DFT results

r²SCAN+rVV10 predicts that the reaction Ru(EtCp)* + H2 → RuH(EtCp)* + H* (with that H on an atom that held the fragment) on methylated amorphous SiO2 (a model of SiOCH), with 2.8 Si-CH3 and 1.4 OH per nm², carrying the product of O-H* + Ru(EtCp)2 → O-Ru(EtCp)* + EtCpH (1.45 nm² surface unit cell) (remark: not checked against measurements; one patch of a glass that a learned potential made; the precursor's own reaction is doubtful; the slab may have a lower form) has an activation barrier from the adsorbed state of 0.99 eV, a transition-state energy relative to the separated reactants of 0.46 eV and a ΔE_rxn (separated reactants → adsorbed products) of 0.38 eV.
RPBE//r²SCAN+rVV10 gives the etch step (*Si)(*SiH)2SiH + HF(g) → (*SiH)2SiHF + *SiH (HF breaking the Si-Si back bond) on Si(110) with a monolayer of H (one on each outermost Si atom) (1.25 nm² supercell) (remark: r2SCAN+rVV10 missed its lab check on barriers) an activation energy from the adsorbed state of 1.98 eV, a transition-state energy relative to the separated reactants of 1.98 eV and a reverse barrier of 2.32 eV.